amorphous gallium-zinc oxide (1:1 Ga:Zn), O atom (bonded to 1 Ga and 2 Zn; 2.60 Å from the defect) at interstitial H (charge -1; as a hydroxyl; nearest metals Zn at 2.4 Å, Zn at 2.5 Å, Ga at 2.6 Å, Ga at 2.7 Å and Zn at 2.7 Å) by HSE06 on r²SCAN geometries (remark: such values missed their lab check; a learned potential made the glass; metals trap two of the electrons; includes a lasting rearrangement of the glass; the sign means little, as η is near 1) → quadrupole coupling C_Q of ¹⁷O -4.40 MHz
amorphous indium gallium zinc oxide with an atomic ratio of In:Ga:Zn = 1:1:2, O atom (of a hydroxyl; neighbours Zn at 1.99 Å (which has 4 O), In at 2.27 Å (6 O), In at 2.36 Å (6 O); H at 0.967 Å; 0.97 Å from the defect) at interstitial H (charge +1; as a hydroxyl; nearest metals Zn at 2.4 Å, In at 2.6 Å, In at 2.7 Å, Zn at 2.9 Å and Zn at 3.0 Å) by r²SCAN (remark: such values missed their lab check; a learned potential made the glass) → quadrupole coupling C_Q of ¹⁷O -6.75 MHz, field-gradient asymmetry η 0.19
amorphous In-Ga-Zn oxide (In:Ga:Zn = 2:3:1), O atom (bonded to 1 In and 2 Ga; 3.65 Å from the defect) at an O vacancy holding two H (charge +2; as one H on metal and a hydroxyl; the missing O was bonded to 1 In and 2 Ga; nearest metals Ga at 1.8 Å, In at 2.2 Å, Ga at 2.5 Å, Ga at 3.4 Å and Ga at 3.8 Å) by LAK on r²SCAN geometries (remark: such values missed their lab check; a learned potential made the glass) → quadrupole coupling C_Q of ¹⁷O 3.62 MHz
amorphous Ga-Zn oxide (Ga:Zn = 2:1), O atom (bonded to 2 Ga and 1 Zn at 1.82 to 2.00 Å), defect-free, quenched sample 3 by r²SCAN with semicore states (remark: such values missed their lab check; a learned potential made the glass) → quadrupole coupling C_Q of ¹⁷O 5.93 MHz
amorphous-phase Ga2O3, O atom (bonded to 2 Ga; 3.88 Å from the defect) at interstitial H (charge -1; as H on metal; nearest metals Ga at 1.5 Å, Ga at 2.6 Å, Ga at 3.4 Å, Ga at 3.4 Å and Ga at 3.5 Å) by r²SCAN (remark: such values missed their lab check; a learned potential made the glass; usually not the lowest form at this charge) → quadrupole coupling C_Q of ¹⁷O -6.58 MHz, field-gradient asymmetry η 0.33
amorphous indium gallium zinc oxide with an atomic ratio of In:Ga:Zn = 3:2:1, O atom (bonded to 1 In, 2 Ga and 1 Zn; 3.26 Å from the defect) at an O vacancy (charge +2; the missing O was bonded to 2 In, 1 Ga and 1 Zn; nearest metals In at 2.4 Å, In at 2.5 Å, Ga at 2.6 Å, Zn at 2.9 Å and Zn at 3.0 Å) by LAK on r²SCAN geometries (remark: such values missed their lab check; a learned potential made the glass) → quadrupole coupling C_Q of ¹⁷O 2.08 MHz
amorphous indium-zinc oxide (2:1 In:Zn), O atom (bonded to 3 In and 1 Zn; to 2 In and 2 Zn without the defect; 1.94 Å from the defect) at an O vacancy (charge +2; the missing O was bonded to 3 In and 1 Zn; nearest metals In at 2.0 Å, Zn at 2.4 Å, In at 2.5 Å, In at 2.6 Å and Zn at 3.2 Å) by r²SCAN (remark: such values missed their lab check; a learned potential made the glass) → quadrupole coupling C_Q of ¹⁷O 2.87 MHz, field-gradient asymmetry η 0.23
amorphous In-Ga oxide (In:Ga = 1:2), O atom (bonded to 3 Ga; 2.33 Å from the defect) at an O vacancy holding one H (charge -1; as H on metal; the missing O was bonded to 2 Ga; nearest metals Ga at 1.4 Å, Ga at 1.7 Å, Ga at 2.6 Å, In at 2.9 Å and In at 3.5 Å) by r²SCAN (remark: such values missed their lab check; a learned potential made the glass; metals trap two of the electrons, and in HSE06 such forms are almost never as stable as charge +1) → quadrupole coupling C_Q of ¹⁷O 4.38 MHz, field-gradient asymmetry η 0.50
amorphous indium gallium zinc oxide with an atomic ratio of In:Ga:Zn = 1:2:1, O atom (neighbours Ga at 1.87 Å (which has 5 O), Ga at 1.88 Å (3 O), In at 2.08 Å (5 O); 2.57 Å from the defect) at an O vacancy (charge 0; the missing O was bonded to 1 In and 2 Ga; nearest metals Ga at 1.6 Å, Ga at 1.6 Å, In at 2.9 Å, Ga at 3.1 Å and Zn at 3.1 Å) by r²SCAN (remark: such values missed their lab check; a learned potential made the glass) → quadrupole coupling C_Q of ¹⁷O 4.16 MHz, field-gradient asymmetry η 0.21
amorphous indium gallium zinc oxide with an atomic ratio of In:Ga:Zn = 1:3:2, O atom (bonded to 1 In, 2 Ga and 1 Zn; to 1 In, 1 Ga and 1 Zn without the defect; 3.70 Å from the defect) at an O vacancy holding one H (charge -1; as H on metal; the missing O was bonded to 2 Ga and 2 Zn; nearest metals Ga at 1.8 Å, Zn at 2.2 Å, Ga at 2.4 Å, Zn at 3.3 Å and Ga at 3.6 Å) by HSE06 on r²SCAN geometries (remark: such values missed their lab check; a learned potential made the glass; metals trap two of the electrons, and in HSE06 such forms are almost never as stable as charge +1) → quadrupole coupling C_Q of ¹⁷O 3.12 MHz
amorphous indium-gallium oxide (2:1 In:Ga), O atom (bonded to 4 In; 2.80 Å from the defect) at an O vacancy (charge +2; the missing O was bonded to 3 In and 1 Ga; nearest metals In at 2.3 Å, Ga at 2.4 Å, In at 2.5 Å, In at 3.2 Å and Ga at 3.5 Å) by HSE06 on r²SCAN geometries (remark: such values missed their lab check; a learned potential made the glass) → quadrupole coupling C_Q of ¹⁷O -3.78 MHz
amorphous In-Ga-Zn oxide (In:Ga:Zn = 2:1:3), O atom (neighbours Zn at 1.88 Å (which has 4 O), Zn at 1.90 Å (4 O), In at 2.15 Å (5 O); 3.49 Å from the defect) at an O vacancy holding one H (charge -1; as H on metal; the missing O was bonded to 3 In and 1 Zn; nearest metals In at 2.0 Å, Zn at 2.4 Å, In at 2.4 Å, In at 2.5 Å and Zn at 2.9 Å) by r²SCAN (remark: such values missed their lab check; a learned potential made the glass; metals trap two of the electrons, and in HSE06 such forms are almost never as stable as charge +1; includes a lasting rearrangement of the glass) → quadrupole coupling C_Q of ¹⁷O 4.14 MHz, field-gradient asymmetry η 0.63